Computed values

hydroxylated (0001) surface of α-Al2O3 with a bridging OH density of 15.3 nm⁻², surface O atom (bonded to 4 Al; 2.2 Å below the surface's top heavy atom; one of 21 alike)
functional: r²SCAN ΔSCF on r²SCAN+rVV10 geometries
core-level O 1s binding energy (from the vacuum level, calibrated to one measured line): 534.48 eV

amorphous phase of In-Ga-Zn-O with 2:1:3 cation stoichiometry, In atom (neighbours O at 1.99, 2.02, 2.12, 2.18 and 2.56 Å; nearest metal Zn at 3.20 Å; 2.36 Å from the defect) at an O vacancy (charge +2; the missing O was bonded to 1 In, 1 Ga and 2 Zn; nearest metals Zn at 2.1 Å, Zn at 2.1 Å, In at 2.4 Å, Ga at 2.6 Å and In at 3.0 Å)
functional: r²SCAN ΔSCF
remark: not checked against measurements; a learned potential made the glass; without the cell's charged background, about 0.2 eV higher per unit of positive charge
core-level In 3d binding-energy shift (relative to its element's mean in the defect-free film): -0.06 eV

second intermediate in the aqueous cleavage of the Si-F bond of Si(OH)3-F by water (helped by H3PO4), 3 further explicit waters, etchant at 1 mol/L, associative path; at this point: adduct
functional: B3LYP-D4/C-PCM
Si-F distance (bond to the leaving group): 1.716 Å

c-diindium trioxide, substitutional nitrogen impurity at the oxygen site next to a substitutional silicon impurity at the indium site, charge 0, C1 symmetry, atom: the defect's Si, with 3 O and 1 N as neighbours
functional: r2SCAN
remark: the structure may be metastable in r2SCAN
single-atom (Einstein) wavenumber (stiffest axis, with all other atoms held): 562 cm-1
single-atom (Einstein) wavenumber (middle axis, with all other atoms held): 537 cm-1
single-atom (Einstein) wavenumber (softest axis, with all other atoms held): 512 cm-1

one Bi atom on free-standing graphene with a divacancy whose 4 rim atoms are alternately substituted by N and O
functional: r²SCAN+rVV10
remark: this method missed its lab check; may not be converged; the highest hop lies on one face, not in the crossing
energy relative to the free atom (at the transition state for passing through): 1.22 eV
energy relative to bulk Bi (at the transition state for passing through): 3.77 eV
energy relative to an adatom on the pristine sheet (at the transition state for passing through): 1.40 eV

trigonal IrGe4 (space group P3121, No. 152), r2SCAN-relaxed structure
functional: r2SCAN
mean Fermi velocity: 3.60 ×10⁵ m/s

Si(100)-(2×1), with one OH and one H on each dimer, and every OH on the same side of the row, reaction O-[C3H9Si]* + Ru(EtCp)2 → O-Ru(EtCp)* + [C3H9Si]EtCp (Ru(EtCp)2 = bis(ethylcyclopentadienyl)ruthenium) at a full inhibitor layer of (dimethylamino)trimethylsilane (bound by SiMe3(NMe2) + H* → SiC3H9* + C2H7N; 3.4 per nm²), less one molecule per cell,, 1.18 nm² cell, gas at 10 Pa
functional: transition-state theory on rev-vdW-DF2//r²SCAN+rVV10
remark: not checked against measurements; from a constrained structure, not a true saddle; the final products' energy is unknown; with estimated vibrations
log10 of the net rate per site in s⁻¹, ignoring competing reactions (150 °C): -51.7
log10 of the net rate per site in s⁻¹, ignoring competing reactions (250 °C): -42.4
log10 of the net rate per site in s⁻¹, ignoring competing reactions (350 °C): -36.1

InGaZnO4 (amorphous, quench rate = 3 K/ps), Ga atom (bonded to 4 O; 3.25 Å from the defect) at an O vacancy holding one H (charge +1; as H on metal; the missing O was bonded to 1 In and 2 Ga; nearest metals Ga at 1.5 Å, Ga at 2.0 Å, In at 2.5 Å, In at 3.2 Å and Ga at 3.6 Å)
functional: HSE06 on r²SCAN geometries
remark: such values missed their lab check; a learned potential made the glass; includes a lasting rearrangement of the glass; the sign means little, as η is near 1
quadrupole coupling C_Q of ⁷¹Ga: 22.3 MHz

gas-phase dissociative ionization e⁻ + Ta(NMe2) → Ta + NMe2⁺ + 2 e⁻
functional: B2GP-PLYP-D3(BJ)//ωB97X-D3(BJ)
remark: not checked against measurements; spin-contaminated; an atom's spin-orbit lowering may be too small; a ground state's spin is unsure; the ion is taken intact, though it has a lower isomer
thermochemical threshold energy at 0 K: 12.42 eV

AlN (aluminium nitride) (space group P63mc, No. 186), ordered alloy with Ga substituting for 1 of 2 Al atoms, wurtzite-derived AlGaN2 cell in P3m1, no net charge, (0001) planes fully occupied by gallium, shear loading along [-12-10] on (10-10), relaxed so that only the applied shear stress remains
functional: r2SCAN
strain energy (at 21% shear strain): 164.1 meV/atom
strain energy (at 24.5% shear strain): 212.9 meV/atom
strain energy (at 28% shear strain): 262.6 meV/atom
strain energy (at 31.5% shear strain): 310.1 meV/atom

bare α-quartz SiO2(0001), closed by siloxane bridges, reaction HfCl4 → HfCl3* + Cl* (dissociative adsorption), A = 1.44 nm² per surface cell
functional: r²SCAN+rVV10
remark: the saddle may be that of another motion
Hf-O distance at the transition state (a bond that the reaction forms): 1.90 Å
Cl-Si distance at the transition state (a bond that the reaction forms): 2.02 Å
Hf-Cl distance at the transition state (a bond that the reaction breaks): 3.65 Å
O-Si distance at the transition state (a bond that the reaction breaks): 3.80 Å
lower bound on the transition state's imaginary frequency: 37 cm-1

HfZrO4 (space group Pc), La on Zr's site, polar orthorhombic phase, Hf and Zr in alternate (001) planes, charge +1, spin 1, about C1 symmetry, nucleus: O with 1 Zr at 2.02 Å, 1 Hf at 2.13 Å, 1 O at 2.31 Å and 1 La at 2.51 Å, 2.31 Å from the atom with the most spin
functional: PBEsol on HSE06 geometries
remark: a lower, rearranged state exists; the defect's images may have set the spin's place
isotropic ¹⁷O hyperfine coupling a: -13.2 MHz
axial ¹⁷O hyperfine coupling b (A∥ = a + 2b): -25.5 MHz
quadrupole coupling eQVzz/h of ¹⁷O: -5.03 MHz
net spin on the atom (in its Voronoi cell): 0.333 electrons

second transition state in the aqueous cleavage of the Si-O bond of Si(OH)F2-OSiH3 (a cluster model of SiO2) by water (helped by H2PO4⁻), 3 further explicit waters, etchant at 1 mol/L, associative path; at this point: H transfer
functional: B3LYP-D4/C-PCM
Si-O distance (bond to the leaving group): 1.671 Å
magnitude of the imaginary frequency: 616 cm-1

gas-phase reaction Ti(OEt)4 → TiH(OEt)3 + MeCHO
functional: transition-state theory on PBE0-D3(BJ)
remark: not checked against measurements; the saddle lies below the separated products
log10 of the high-pressure rate constant in s⁻¹ (200 °C): -10.7
log10 of the high-pressure rate constant in s⁻¹ (300 °C): -6.4
log10 of the high-pressure rate constant in s⁻¹ (400 °C): -3.5

two-atom system of uncharged Br and Cs in free space, lowest-energy state found, separate α and β spatial orbitals
functional: scalar-relativistic r²SCAN
net number of unpaired spins (2.4 Å apart): 0.00
net number of unpaired spins (2.6 Å apart): 0.00

vanadium on W's site beside C on S's site in free-standing monolayer 2H-WS2
functional: dielectric-dependent range-separated hybrid r²SCAN
remark: a charge is only barely stable; such values missed their lab check
transition level above valence band (-1/-2): 2.89 eV
transition level below conduction band (-1/-2): 0.04 eV
transition level relative to the vacuum level (-1/-2): -3.55 eV